Formula  Symmetry  Case  Functional  Remark  Result
KBrF2  P63/mmc  -  LDA  -  lowest zone-center optical phonon frequency (negative if imaginary) -27.48 cm⁻¹; mean electronic dielectric constant ε_∞ 2.363; direction-averaged n(0) 1.537; birefringence Δn (n_e − n_o) 0.212
Ca2Pd2Ru2Si3Ge  C2  -  r²SCAN  -  electronic density of states near the Fermi level (within about 0.4 eV) 0.374 states/eV per atom; highest phonon frequency at q = 0 for the cell used in the calculation 380.3 cm⁻¹; CaPdRuGe2–CaPdRuSi2 mixing energy (I-4m2 endmembers as reference) -1.332 meV atom⁻¹
Cu2HgSiSeTe3  Cm  -  r²SCAN  without LO-TO splitting  highest-frequency Γ mode without LO–TO splitting 369 cm⁻¹
LaInOTe2  Pca21  on the lattice of LaGaOTe2  HSE  -  theoretical energy band gap 0.82 eV